Calculated properties

Calculations on wurtzite BeTe (P63mc) with r²SCAN yield a lowest optical-branch frequency at the BZ center (negative for an imaginary mode) of 69.94 cm^-1, an average κ$_L$ at 300 K of 61.86 W/mK, a basal-plane (⊥ c) lattice thermal conductivity at T = 300 K of 62.37 W/mK, a κ$_L$,c(300 K) of 60.84 W/mK and an orientation-averaged phonon thermal conductivity at 300 K for isotopically pure material of 122.7 W/mK.

With spline MEAM (force field), we obtain for open-framework silicon (Si24) (applied [010]–[001] shear of +1.12%) a lowest optical-branch frequency at the BZ center (negative for an imaginary mode) of 67.98 cm^-1.

With SevenNet-l3i5+D3(BJ) (machine-learned potential), we obtain for GeZr$_4$S$_3$Se$_7$ (P3m1, No. 156) a lowest optical-branch frequency at the BZ center (negative for an imaginary mode) of 13.04 cm^-1.

Calculations on LiInTe2 (P-3m1) with r²SCAN yield a lowest optical-branch frequency at the BZ center (negative for an imaginary mode) of 81.95 cm^-1.

With r²SCAN, we obtain for B20 CoGe (P213) a lowest optical-branch frequency at the BZ center (negative for an imaginary mode) of 143.5 cm^-1.

With r²SCAN, we obtain for Li$_2$TlPO$_4$ (I-42m, No. 121) (uniaxial ε_[100] = -1.5%, ε$_⊥$ = 0) a lowest optical-branch frequency at the BZ center (negative for an imaginary mode) of 53.01 cm^-1.

With PBEsol, we obtain for Ti2CoAl (F-43m) a lowest optical-branch frequency at the BZ center (negative for an imaginary mode) of 163.4 cm^-1.

With PBEsol, we obtain for Nb2Ag (I4/mcm) a lowest optical-branch frequency at the BZ center (negative for an imaginary mode) of 41.99 cm^-1.

With PBEsol, we obtain for In$_2$Ni$_2$Te (P-6m2, No. 187) a lowest optical-branch frequency at the BZ center (negative for an imaginary mode) of 53.35 cm^-1.

With PBEsol, we obtain for Cs$_2$Ga$_2$BrCl$_5$ (P1, No. 1) (biaxially strained by +2% in the (001) plane) a lowest optical-branch frequency at the BZ center (negative for an imaginary mode) of 26.54 cm^-1, a one-third of the trace of the high-frequency dielectric tensor of 2.749 and an isotropically averaged refractive index n(λ → ∞) of 1.658.

Calculations on Y$_2$Cu$_2$Ga (Cmmm, No. 65) with PBEsol yield a lowest optical-branch frequency at the BZ center (negative for an imaginary mode) of 89.82 cm^-1.

Calculations on Ta$_6$NiPt$_3$ (Amm2, No. 38) (biaxially strained by -0.75% in the (100) plane) with PBEsol yield a lowest optical-branch frequency at the BZ center (negative for an imaginary mode) of 16.28 cm^-1.

Calculations on HgZn$_3$Se$_2$Te$_2$ (P3m1, No. 156) (-1.5% uniaxial deformation along [11-20]) with PBEsol yield a lowest optical-branch frequency at the BZ center (negative for an imaginary mode) of 20.06 cm^-1.

With r²SCAN, we obtain for Mg$_2$Zr$_2$Zn (I4/mmm, No. 139) a lowest optical-branch frequency at the BZ center (negative for an imaginary mode) of 89.37 cm^-1.

Calculations on TiZrTaSe$_6$ (P3m1, No. 156) (biaxially strained by +1.5% in the (0001) plane) with r2SCAN+rVV10 yield a lowest optical-branch frequency at the BZ center (negative for an imaginary mode) of 21.35 cm^-1.

With rVV10, we obtain for Hf$_2$ZrS$_3$Se$_3$ (P3m1, No. 156) (at 2 gigapascals) a lowest optical-branch frequency at the BZ center (negative for an imaginary mode) of 24.41 cm^-1.

Calculations on LaAuO$_2$ (R-3m, No. 166) with PBEsol yield a lowest optical-branch frequency at the BZ center (negative for an imaginary mode) of 82.84 cm^-1, a one-third of the trace of the high-frequency dielectric tensor of 5.239, an isotropically averaged refractive index n(λ → ∞) of 2.289 and a birefringence (n$_e$ − n$_o$) of -0.032.

With HSE06, we obtain for ScZrSi$_2$As$_2$ (P4mm, No. 99) a lowest optical-branch frequency at the BZ center (negative for an imaginary mode) of 77.54 cm^-1.

Calculations on L12 Cu3Ag (Pm-3m) with HSE06 yield a lowest optical-branch frequency at the BZ center (negative for an imaginary mode) of 123.4 cm^-1.

With GFN1-xTB (tight binding), we obtain for WS2 (R-3m) a lowest optical-branch frequency at the BZ center (negative for an imaginary mode) of 249.2 cm^-1.

Calculations on L21 TaCo$_2$Al (-1.5% uniaxial deformation along [110]) with SevenNet-0 (machine-learned potential) yield a lowest optical-branch frequency at the BZ center (negative for an imaginary mode) of 57.76 cm^-1.

Calculations on HfZr2S2Se4 (P3m1) (at 1.5 GPa) with rVV10 yield a lowest optical-branch frequency at the BZ center (negative for an imaginary mode) of 25.15 cm^-1.

With HSE06, we obtain for Ba$_2$ZrTiN$_4$ (P4mm, No. 99) (biaxially strained by +1.2% in the (001) plane) a lowest optical-branch frequency at the BZ center (negative for an imaginary mode) of 78.83 cm^-1.

With PET-OMat-S+D3(BJ) (machine-learned potential), we obtain for Hf$_3$Zr$_2$S$_6$Se$_4$ (P3m1, No. 156) (at 2 gigapascals) a lowest optical-branch frequency at the BZ center (negative for an imaginary mode) of 19.20 cm^-1.

With PBEsol, we obtain for Cd$_3$HgZn$_2$Te$_6$ (Cm, No. 8) a lowest optical-branch frequency at the BZ center (negative for an imaginary mode) of 24.04 cm^-1.

Calculations on Cu2SnS3 (Imm2) with r²SCAN yield a lowest optical-branch frequency at the BZ center (negative for an imaginary mode) of 65.19 cm^-1, an average κ$_L$ at 300 K of 6.364 W/mK and an orientation-averaged phonon thermal conductivity at 300 K for isotopically pure material of 6.417 W/mK. In the lab, Cu2SnS3 (phase not stated) shows a thermal conductivity of 2.8 W/(m K) (sample with excess chalcogen).

With PBEsol, we obtain for PdAu$_2$Zn (I-4m2, No. 119) (in the NiAu$_2$Zn lattice) a lowest optical-branch frequency at the BZ center (negative for an imaginary mode) of 117.2 cm^-1.

Calculations on molybdenum diarsenide (MoAs$_2$) (P6$_3$/mmc, No. 194) (in the CrAs$_2$ lattice) with HSE12s yield a lowest optical-branch frequency at the BZ center (negative for an imaginary mode) of 50.67 cm^-1.

Calculations on LiRhTe$_2$ (R-3m, No. 166) with PET-MAD-S 1.6 (machine-learned potential) yield a lowest optical-branch frequency at the BZ center (negative for an imaginary mode) of 101.2 cm^-1.

With r²SCAN, we obtain for Ag$_2$CdS$_4$ (I4$_1$/a, No. 88) a lowest optical-branch frequency at the BZ center (negative for an imaginary mode) of 37.26 cm^-1.

With PET-OMAD-S (machine-learned potential), we obtain for MoPt$_2$ (Immm, No. 71) a lowest optical-branch frequency at the BZ center (negative for an imaginary mode) of 106.7 cm^-1.

With PBEsol, we obtain for Cs$_3$Au$_2$Br (P4/mmm, No. 123) a lowest optical-branch frequency at the BZ center (negative for an imaginary mode) of 29.30 cm^-1.